{"formula": "YInTeSe(11-20) slab", "sg": "R3m", "case": "8.4 Å film", "xc": "DFT-HSE06", "electron affinity [eV]": 3.0}
{"formula": "alpha-cesium chloride(110) slab", "case": "8.6 Å film", "xc": "DFT (LDA)", "electron affinity [eV]": 1.3}
{"formula": "SnGeSeTe", "sg": "Pm", "case": "ultrathin sheet, 3 layers", "xc": "rev-vdW-DF2", "remark": "doubtful", "electron affinity [eV]": 3.6}
{"formula": "In2CS(11-20) slab", "sg": "R3m", "case": "5.7 Å film", "xc": "DFT (LDA)", "electron affinity [eV]": 4.6}
{"formula": "Ga2AlP3(11-20) slab", "sg": "P3m1", "case": "7.7 Å film", "xc": "DFT-PBEsol", "electron affinity [eV]": 4.3}
{"formula": "chalcopyrite MgSiN2", "sg": "I-42d", "case": "(110) surface, 14.7 Å film", "xc": "DFT-PBE", "electron affinity [eV]": 2.6}
{"formula": "Cd2SeTe(11-20) slab", "sg": "P3m1", "case": "4.4 Å film", "xc": "DFT-PBEsol", "electron affinity [eV]": 3.4}
{"formula": "Sn3ZnO4", "sg": "Pmm2", "case": "ultrathin sheet, 2 layers", "xc": "PBE+D3(BJ)", "remark": "doubtful", "electron affinity [eV]": 3.4}
{"formula": "lutetium(III) selenide(010) slab", "sg": "Immm", "case": "5.5 Å film", "xc": "DFT-r2SCAN", "electron affinity [eV]": 3.7}
{"formula": "Na4ZrCO6(100) slab", "sg": "C2", "case": "4.7 Å film", "xc": "DFT (LDA)", "electron affinity [eV]": 1.9}
{"formula": "trigonal lithium niobate(11-20) slab", "case": "7.7 Å film", "xc": "DFT-PBEsol", "electron affinity [eV]": 4.3, "experimental value": "LiNbO3 (R3c): electron affinity = 1.5 eV"}
{"formula": "wurtzite MgO", "sg": "P63mc", "case": "(10-10) surface, 14.3 Å film", "xc": "DFT (LDA)", "electron affinity [eV]": 2.9, "experimental value": "MgO (Fm-3m): electron affinity = 1 eV"}
{"formula": "wurtzite aluminum phosphide(10-10) slab", "sg": "P6_3mc", "case": "13.5 Å film", "xc": "DFT-PBE", "electron affinity [eV]": 3.9}
{"formula": "PbHgTe2", "sg": "R3m", "case": "ultrathin sheet, 1 layer", "xc": "SCAN", "electron affinity [eV]": 4.9}
{"formula": "LiAlO2", "sg": "P41212", "case": "(001) surface, 6.3 Å film", "xc": "HSE06@PBE", "electron affinity [eV]": 2.2}
{"formula": "sphalerite-type cadmium selenide(110) slab", "case": "6.6 Å film", "xc": "DFT-PBE", "electron affinity [eV]": 4.2, "experimental value": "CdSe (hexagonal, P63mc): electron affinity = 4.95 eV"}
{"formula": "B4 zinc oxide(10-10) slab", "case": "5.6 Å film", "xc": "HSE06@PBE", "electron affinity [eV]": 4.4, "experimental value": "electron affinity = 4.6 eV (single crystal, (10-10) face, sputtered and annealed, extrapolated to time zero after annealing, ARUPS)"}
{"formula": "WMoTe4", "sg": "C2/m", "case": "ultrathin sheet, 2 layers", "xc": "HSE06@PBE", "electron affinity [eV]": 3.4}
{"formula": "PbSn4Se5(100) slab", "sg": "I4/mmm", "case": "4.2 Å film", "xc": "r2SCAN+rVV10", "electron affinity [eV]": 3.5}
{"formula": "orthorhombic bismuth(III) selenide(001) slab", "case": "17.1 Å film", "xc": "vdW-DF2", "electron affinity [eV]": 4.5}
{"formula": "InGaN2(11-20) slab", "sg": "P3m1", "case": "8.4 Å film", "xc": "DFT-PBEsol", "electron affinity [eV]": 4.7}
{"formula": "CaCdF4(11-20) slab", "sg": "R-3m", "case": "7.6 Å film", "xc": "DFT-PBEsol", "electron affinity [eV]": 3.0}
{"formula": "Ge5SiAsP5", "case": "neutral As-on-P antisite (site 3 of 5) in a sheet, 36-atom cell", "xc": "PBE0@PBE", "remark": "doubtful", "electron affinity [eV]": 3.5}
{"formula": "SnGeO4(010) slab", "sg": "Cmmm", "case": "10.0 Å film", "xc": "SCAN", "electron affinity [eV]": 6.4}
{"formula": "InAl2As3(11-20) slab", "sg": "P3m1", "case": "4.1 Å film", "xc": "DFT-PBEsol", "electron affinity [eV]": 3.7}
{"formula": "SnSi3(100) slab", "sg": "Pmn2_1", "case": "6.0 Å film, hydrogen-capped", "xc": "WC", "electron affinity [eV]": 3.4}
{"formula": "BiSbSe3", "sg": "R3m", "case": "sheet, 2 layers", "xc": "DFT (LDA)", "electron affinity [eV]": 5.2}
{"formula": "KNaLi2Te2(110) slab", "sg": "Pmma", "case": "9.3 Å film", "xc": "DFT-HSE06", "electron affinity [eV]": 2.0}
{"formula": "Ca3NAs(001) slab", "sg": "Pnma", "case": "6.6 Å film", "xc": "HSE06@PBE", "electron affinity [eV]": 1.5}
{"formula": "cadmium chloride", "sg": "R-3m", "case": "ultrathin sheet, 3 layers", "xc": "r2SCAN+D3(BJ)", "electron affinity [eV]": 4.1}
{"formula": "WSSe", "case": "neutral Se monovacancy in a sheet, under -1% of biaxial strain in its plane, 36-atom cell", "xc": "HSE06@PBE", "remark": "doubtful", "electron affinity [eV]": 3.5}
{"formula": "Ga4AlP5(010) slab", "sg": "Imm2", "case": "9.7 Å film", "xc": "DFT-PBE", "electron affinity [eV]": 4.4}